Calculated properties

The (102) surface of Be2GeSiN4 (space group I-42m) was studied in DFT (r2SCAN), where its surface energy per unit area equals 2.51 J/m^2. the rhombohedral LuCuZnSe3 (10-17) surface (space group R3m, no. 160) was studied in DFT (r2SCAN), where its surface energy per unit area equals 0.49 J/m^2. Within DFT (r2SCAN), the orthorhombic ZrVB4 (041) surface (space group Pbam, no. 55) is found to have a surface energy per unit area of 2.54 J/m^2. the hexagonal Ti4C3F (0001) surface (space group P63/mmc, no. 194) was studied in DFT (r2SCAN), where its surface energy per unit area equals 0.00 J/m^2. the tetragonal AgHg2AlTe4 (001) surface (space group I-42m, no. 121) was studied in DFT (r2SCAN), where its surface energy per unit area equals 0.13 J/m^2. the orthorhombic Sc2CuS (010) surface (space group Cmcm, no. 63) was studied in r2SCAN+rVV10, where its surface energy per unit area equals 0.84 J/m^2. the tetragonal LaCo3Al3 (001) surface (space group P4/nmm, no. 129) was studied in DFT (r2SCAN), where its surface energy per unit area equals 0.44 J/m^2. The (0001) surface of AlB2 (space group P6/mmm) was studied in DFT (r2SCAN), where its surface energy per unit area equals 1.04 J/m^2. Within DFT (r2SCAN), the hexagonal La3TaSe3S4 (11-20) surface (space group P63, no. 173) is found to have a surface energy per unit area of 0.55 J/m^2. Within DFT (r2SCAN), the rhombohedral strontium orthoborate (10-14) surface (space group R-3c, no. 167) is found to have a surface energy per unit area of 0.75 J/m^2. Within DFT (r2SCAN), the hexagonal GdGa2 (0001) surface (space group P6/mmm, no. 191) is found to have a surface energy per unit area of 1.54 J/m^2. The (11-23) surface of YPt2B (space group P6222) was studied in DFT (r2SCAN), where its surface energy per unit area equals 1.94 J/m^2. the orthorhombic CdZn2O3 (310) surface (space group Cmc21, no. 36) was studied in DFT (r2SCAN), where its surface energy per unit area equals 1.03 J/m^2. the triclinic Zn2Be8Se7S3 (20-1) surface (space group P1, no. 1) was studied in r2SCAN+rVV10, where its surface energy per unit area equals 0.70 J/m^2. Within DFT (r2SCAN), the (10-11) surface of Pt7IrO15F (space group R3) is found to have a surface energy per unit area of 1.36 J/m^2. the tetragonal Mg29In2Te32 (101) surface (space group P-42m, no. 111) was studied in r2SCAN+rVV10 (remark: may be polar), where its surface energy per unit area equals 0.48 J/m^2.